Computed values

At the PBEsol level, a thin (110)-oriented layer of BP (≈10 Å thick, P → As substitution at the outermost P sites) shows a mean nearest-neighbor separation of 1.935 Å, a geometric thickness (center to center of the outermost atoms) of 8.612 Å and a distance from a substituent to the closest unsubstituted atom of the slab of 1.995 Å. At the PBE level, orthorhombic W5Mo (0 1 0) (Cmmm) (thickness t = 6.8 Å) shows a mean nearest-neighbor separation of 2.697 Å, a slab thickness d between the centres of the outermost atoms of 4.369 Å and a smallest interatomic separation of 2.689 Å. According to r²SCAN, the (11-20) surface of MgZnO2 (P3m1) (8.2 Å film) has a mean nearest-neighbor separation of 1.923 Å, a slab thickness d between the centres of the outermost atoms of 6.554 Å and a smallest interatomic separation of 1.870 Å. At the PBEsol level, orthorhombic HfZr2CN2 (0 1 0) (Imm2) (thickness t = 4.6 Å) shows a mean nearest-neighbor separation of 2.200 Å, a slab thickness d between the centres of the outermost atoms of 2.367 Å and a smallest interatomic separation of 2.157 Å. According to PBEsol, the (100) surface of CaCo2P2 (I4/mmm) (7.6 Å film) has a mean nearest-neighbor separation of 2.264 Å, a slab thickness d between the centres of the outermost atoms of 6.242 Å and a smallest interatomic separation of 2.090 Å. At the PBE level, an isolated sheet of SnGeH (Cl-terminated in place of the outermost H) shows a mean nearest-neighbor separation of 2.376 Å, a geometric thickness (center to center of the outermost atoms) of 10.06 Å and a distance from a substituent to the closest unsubstituted atom of the slab of 2.195 Å. At the PBE level, the (001) surface of cubic TiS2 (Fd-3m) (9.6 Å film) shows a mean nearest-neighbor separation of 2.342 Å, a slab thickness d between the centres of the outermost atoms of 7.767 Å and a smallest interatomic separation of 2.293 Å. At the r2SCAN+D3(BJ) level, an isolated sheet of monoclinic HfSn3S8 (C2/m) (1-layer-thick film) shows a mean nearest-neighbor separation of 2.556 Å, a geometric thickness (center to center of the outermost atoms) of 2.958 Å, a length of lattice vector a of 3.646 Å and a unit cell dimension b of 12.69 Å. According to PBE, B27 FeB (0 0 1) (thickness t = 8.0 Å) has a mean nearest-neighbor separation of 1.912 Å, a slab thickness d between the centres of the outermost atoms of 6.994 Å and a smallest interatomic separation of 1.659 Å. At the PBEsol level, cubic Cs2NiF6 (1 1 0) (Fm-3m) (thickness t = 9.4 Å) shows a mean nearest-neighbor separation of 2.071 Å, a slab thickness d between the centres of the outermost atoms of 8.597 Å and a smallest interatomic separation of 1.781 Å. According to r2SCAN+D3(BJ), an isolated sheet of tetragonal SnF4 (I4/mmm) (1-layer-thick film) has a mean nearest-neighbor separation of 1.950 Å, a geometric thickness (center to center of the outermost atoms) of 3.764 Å and a length of lattice vector a of 4.103 Å. According to PBEsol, the (11-20) surface of Ga4AlP5 (R3m) (3.8 Å film) has a mean nearest-neighbor separation of 2.285 Å, a slab thickness d between the centres of the outermost atoms of 2.370 Å and a smallest interatomic separation of 2.280 Å. At the PBE level, monoclinic Co2AgCu4 (1 0 0) (C2/m) (thickness t = 10.5 Å) shows a mean nearest-neighbor separation of 2.473 Å, a slab thickness d between the centres of the outermost atoms of 9.857 Å and a smallest interatomic separation of 2.266 Å. According to PBE, orthorhombic ordered Hf0.5Zr0.5Si (0 1 0) (Pmc21) (thickness t = 15.9 Å) has a mean nearest-neighbor separation of 2.582 Å, a slab thickness d between the centres of the outermost atoms of 14.80 Å and a smallest interatomic separation of 2.425 Å. At the PBE+D3(BJ) level, a sheet of SnPtS4 (C2/m) (2 layers) shows a mean nearest-neighbor separation of 2.429 Å, a geometric thickness (center to center of the outermost atoms) of 8.273 Å and an average layer-to-layer distance of 5.447 Å. According to rev-vdW-DF2, a sheet of Sn2SSe (Amm2) (1 layer) has a mean nearest-neighbor separation of 2.645 Å, a geometric thickness (center to center of the outermost atoms) of 2.815 Å and a length of lattice vector a of 4.208 Å.